Ni2Pd2CuAg (P-1) by MACE-MPA-0 (machine-learned potential) -> energy of mixing from Pd4CuAg and Ni4CuAg in the C2/m structure 9.877 meV/atom